Calculated properties

| formula | space group | theory | result |
|---|---|---|---|
| AgAuS | Pbcm | r²SCAN+rVV10 | magnetic moment per atom 0.00 μB/atom |
| AsBrCl4 | F-43m | rev-vdW-DF2 | density 2.10 g cm⁻³; density of states at the Fermi level 2.346 per eV per atom |
| AgGeBr3 | R3c | DFT (r2SCAN) | high-frequency relative permittivity 5.48 |
| InPb | R-3m | phonons alone in r²SCAN, at 300 K | r2SCAN electron mean free path at 300 K 4.2 nm |